[r2SCAN+rVV10] ThBaN2 in P6_3/mmc: formation energy = -1.5 eV/atom
[HSE06] HfCeO4 in P2_1: calculated least direct gap = 3.54 eV